Calculated properties

[DFT-PBE] RuCuAl4 (No. 123): average DOS within approximately ±0.4 eV of the Fermi level = 0.372 states/eV per atom